DFT results

According to rev-vdW-DF2, scission of surface-bound Mo(CO)6 into surface-bound Mo(CO)5 and CO on Mo(110) predosed with H to 11.4 atoms/nm² (supercell area of 1.75 nm²) (remark: this method missed its lab check on clean surfaces' barriers) has a transition-state energy relative to the adsorbed reactant of 0.05 eV, an E_a,app (from the gas-phase reactant) of -3.72 eV and an E_TS(covered) − E_TS(clean), both relative to the gas phase of 0.88 eV.

According to r2SCAN-D4//ωB97X-D3(BJ), the dissociation of MoCl3Br into MoCl3 and Br in the gas phase (remark: not checked against measurements) has a D_0 of 3.08 eV.

According to r2SCAN+rVV10, a neutral S atom on Si's site in Si(001)-(2×1):Cl (2.36 nm² supercell) (remark: the dopant has lost some of that site's bonds) has a mean S–host bond length with S one atomic layer below the topmost layer of 2.32 Å.

According to ωB97X-D3(BJ), the gas-phase reaction HCl + cyclo[NHSiH2NHSiH2] → NH2SiH2NHSiH2Cl (second reactant: a molecular model of a silazane ring of two Si; surface modeled: silicon nitride) (remark: a structure keeps a stray imaginary mode) has a d(Si–N) of the reacting bond in the second reactant of 1.73 Å, a Mayer's bond order for the reacting silicon-nitrogen bond in the second-listed reactant of 1.05 and a Hirshfeld charge q(Si) at the reaction centre of the second reactant of 0.42 e.

According to DFT-r2SCAN, a Zn atom (bonded to 4 O; 3.42 Å from the defect) at an O vacancy holding one H (charge +1; as H on metal; the missing O was bonded to 2 In, 1 Ga and 1 Zn; nearest metals Ga at 2.0 Å, In at 2.3 Å, In at 2.5 Å, Zn at 2.5 Å and In at 3.4 Å) in a-In–Ga–Zn–O with cation ratio In:Ga:Zn = 5:1:3 (remark: such values missed their lab check; a learned potential made the glass) has an electric quadrupole interaction constant C_Q(⁶⁷Zn) of -16.4 MHz and an EFG tensor asymmetry of 0.69.

At the LC-ωPBE-D3(BJ)/SMD//B3LYP-D4 level, the Al-O cleavage reaction in the wet etch of Al silicate by aqueous H2PO4⁻ (model cluster Al(OH)2(H2O)-OSi(OH)3) (3 added explicit waters, c(etchant) = 1 mol/L, via initial addition of the new group to the metal) (remark: this method missed its lab check; the change with temperature is unreliable; the metal has fewer neighbors than in many solids, so may react far more easily than its film; the metal may hold too few waters; ωB97M-V's barriers on metals are below measured ones; forms with a further bridge, which can be much lower, were left out) shows a log10 of the Eyring rate constant per bond (s⁻¹) at 80 °C and 1 M etchant of 6.3 and a log10 of the Eyring rate constant per bond (s⁻¹) at 160 °C and 1 M etchant of 7.5.

At the r2SCAN-D4//ωB97X-D3(BJ) level, the gas-phase dissociative ionization e⁻ + Si(NH2)(NMe2)2 → Si(NMe2)2 + NH2⁺ + 2 e⁻ (remark: not checked against measurements) shows a thermodynamic energy threshold E_thr at 0 K of 13.67 eV.

According to r2SCAN+rVV10, the etch step (*N)2(*NH)SiCl + HF(g) + H2O(g) → (*N)2(*NH)SiF + HCl(g) + H2O(g) (HF replacing Cl, with H2O as the proton's relay) on (0001) surface of β-Si3N4 terminated by NH2 (6.0 nm⁻²) and NH (6.0 nm⁻²) (cell area 1.50 nm²) has a highest occupied orbital energy of the initial slab on the absolute vacuum scale of -4.51 eV, a lowest unoccupied level of the slab relative to the vacuum level before reaction of -0.60 eV, an E_HOMO − E_vac of the slab (after the step, any gaseous product desorbed) of -4.51 eV and a position of the slab's lowest empty electronic level after the step and loss of any gaseous product (vacuum level set to zero) of -0.60 eV.

According to DFT-r2SCAN, an unsupported nanowire of diameter 1.32 nm with its axis along [100], made of Nb [Im-3m, #229] (periodic cell containing 25 atoms) (remark: magnetic here, unlike the bulk, perhaps spuriously; functionals differ widely on its moments) has a Fermi-level DOS per atom of 1.19 states/(eV atom).

According to r2SCAN+rVV10, monoclinic (P21/c) ZrO2 with Al on 6.25% of the cation sites and V on 6.25% of the cation sites (stress-free, one quasi-random Zr28Al2V2O64 cell) (remark: not checked against measurements) has a polycrystalline bulk modulus in the Hill approximation of 195 GPa and a shear modulus (Voigt–Reuss–Hill average) of 81 GPa.

According to DFT-r2SCAN, C on Si's site next to interstitial Cu in diamond cubic Si [Fd-3m] (net spin 1 μB at charge 0 and 0 μB at charge -1, in a metastable form at charge 0) (remark: one charge is never the lowest (negative U); the pair isn't bound at some charges; one vibration describes it poorly; such values missed their lab check) has a Huang–Rhys factor S for relaxation in charge state 0 from the geometry of charge state -1 of 38, an effective harmonic phonon energy of the q = 0 potential energy curve in the 0/-1 configuration coordinate diagram of 10 meV, a Huang–Rhys factor S for relaxation in charge state -1 from the geometry of charge state 0 of 23, an effective harmonic phonon energy of the q = -1 potential energy curve in the 0/-1 configuration coordinate diagram of 13 meV and a PL band width W(0 K) for hole capture by the -1 state of 0.06 eV.

At the ωB97M-V/C-PCM//B3LYP-D4 level, the GeH2(OH)-SGeH3 + Br2 reaction in water (Ge–S bond oxidation, cluster model of GeS2) (microsolvated by 3 additional H2O, c(etchant) = 1 mol/L, oxidation in multiple steps) (remark: this method missed its lab check) shows a ΔG of the reactant complex vs. separated reactants (25 °C) of 41.1 kJ mol⁻¹, a ΔG for forming the first intermediate from the separated reactants at 25 °C, prior to bond cleavage of 33.3 kJ mol⁻¹, a Gibbs energy of the 2nd intermediate with respect to the infinitely separated reactants at 25 °C (bond ruptured, new group attached to the centre) of -21.3 kJ mol⁻¹, a relative free energy ΔG of the bond-cleaved intermediate Int3 bearing a new group on the centre at 25 °C (separated reactants taken as zero) of -14.7 kJ mol⁻¹ and a product-complex free energy at 25 °C, referenced to the free reactants of -27.6 kJ mol⁻¹.

According to r2SCAN+rVV10, a free-standing (011) film of 8 cation layers cut from polar orthorhombic (Pca21) ZrO2 (polar axis c, at +1.5% biaxial strain, bare, faces named by its polarization as cut) (remark: this method missed its lab check; the film left that phase as it relaxed, and what it became depends on the search) has a relaxation of the metal-layer spacing d_1,2 compared with the bulk crystal (first layer on the positive side of the polarization) of -39.3 %, a relaxation of the metal-layer spacing d_2,3 compared with the bulk crystal (first layer on the positive side of the polarization) of 42.8 %, a relaxation of the metal-layer spacing d_3,4 compared with the bulk crystal (first layer on the positive side of the polarization) of -31.3 %, a relaxation of the metal-layer spacing d_4,5 compared with the bulk crystal (first layer on the positive side of the polarization) of 37.8 %, a relaxation of the metal-layer spacing d_5,6 compared with the bulk crystal (first layer on the positive side of the polarization) of -31.2 % and a relaxation of the metal-layer spacing d_6,7 compared with the bulk crystal (first layer on the positive side of the polarization) of 42.8 %.

According to transition-state theory on optB88-vdW//r2SCAN+rVV10 (no better than guessing on published processes), the initial uptake of MoOCl4 with no inhibitor on adsorbate-free Mo(110) paired with AlN(0001) bearing one NH2 or NH3 on each surface Al atom in a 3:1 ratio (precursor partial pressure 10 Pa) (remark: r2SCAN+rVV10 missed its lab check on sticking probabilities; first steps on ideal surfaces, not a film's selectivity; this approach missed its lab check on selectivity; uptake on Mo(110) may be too high) has a log10(R_Mo(110)/R_AlN) for uptake at 250 °C of 3.8, a log10(R_Mo(110)/R_AlN) for uptake at 400 °C of 4.1 and a log10(R_Mo(110)/R_AlN) for uptake at 550 °C of 4.2.

According to DFT-PBEsol, NbIr [Pmma, #51] (remark: the lattice has imaginary phonons at 295 K in one or more functionals) has an a of 13.6677 Å, a b-axis lattice constant of 2.8376 Å and a c lattice constant of 4.8199 Å.

At the optB88-vdW//rev-vdW-DF2 level, the reaction Ni(CH2CCH2)* → Ni* + CH2CCH2* on Ni-terminated δ-Ni2Si(100) (axes b < a < c) (remark: the same calculation in rev-vdW-DF2 missed its lab check) shows a transition-state energy relative to the adsorbed reactant of 0.36 eV.

At the r2SCAN+rVV10 level, tetragonal P42/nmc Hf0.5Zr0.5O2 co-doped with Al on 12.5% of cation sites and F on 6.25% of anion sites (zero external stress, random alloy modelled by one Hf14Zr14Al4O60F4 SQS) (remark: not checked against measurements; the tetragonal cell is distorted, and is tetragonal only on average) shows a polycrystalline bulk modulus in the Hill approximation of 177 GPa and a shear modulus (Voigt–Reuss–Hill average) of 56 GPa.

At the ωB97M-V//ωB97X-D3(BJ) level, gaseous VCl2(NMe2) (name: dichloro(dimethylamido)vanadium) (remark: not checked against measurements; spin-contaminated) shows an AIE of 8.09 eV.

At the r2SCAN-D4//ωB97X-D3(BJ) level, gaseous Si(CH2SiMe3)F3 (name: trifluoro(trimethylsilylmethyl)silane) (remark: this method's mean absolute error is over its lab check's limit; the ion is at best metastable; a dipole-bound anion wouldn't show in this basis) shows an adiabatic electron affinity of -0.67 eV.

According to PBE0-D3(BJ), the gas-phase reaction Al(N(CH3)2)2(acac) → Al(N(CH3)2)(acac) + N(CH3)2 (acac: acetylacetonate) (remark: not checked against measurements) has a ΔH_298K of reaction of 347.2 kJ mol⁻¹ and an entropy of reaction at 298 K and 1 bar of 185 J/(mol K).

According to LAK, Ca2MgPd2 [Immm, #71] (relaxed using the r2SCAN functional, a the shortest axis and c the longest) has an areal ballistic conductance for transport normal to the (001) plane of 0.438 ×10¹⁵ S/m², an areal ballistic conductance for transport normal to the (100) plane of 0.543 ×10¹⁵ S/m², an areal ballistic conductance for transport normal to the (010) plane of 0.519 ×10¹⁵ S/m², an areal ballistic conductance for transport normal to the (110) plane of 0.553 ×10¹⁵ S/m², an areal ballistic conductance for transport normal to the (101) plane of 0.560 ×10¹⁵ S/m² and an areal ballistic conductance for transport normal to the (011) plane of 0.513 ×10¹⁵ S/m².

According to PBEsol on r2SCAN+rVV10 geometries, a freestanding Hf0.5Zr0.5O2 membrane with (101) faces and 8 cation layers, derived from the polar oIII polymorph (Pca2_1) (polar along c, Hf and Zr ordered in alternate layers, positive face carrying 1 extra OH⁻ and negative face 1 extra H⁺ per 37 Å²) (remark: not checked against measurements; sensitive to the arrangement of H) has a vacuum-level shift on going from the negatively to the positively polarised face of 0.11 eV.

According to PBE0-D3(BJ)//ωB97X-D3(BJ), gaseous WOCl3⁻ (triplet, anion of: trichlorooxotungsten) (remark: the singlet is spin-contaminated, so the true gap is probably about twice this) has a singlet–triplet electronic energy gap (E_S − E_T) of 0.27 eV.

According to DFT-HSE06, the tetragonal polymorph of ZrO2 (P42/nmc) with 6.25% of its cation sites taken by Ba and 6.25% by Mo (zero external stress, random alloy modelled by one Zr28Ba2Mo2O64 SQS) (remark: not checked against measurements; the tetragonal cell is distorted, and is tetragonal only on average) has a computed energy band gap (counting any defect levels) of 3.83 eV.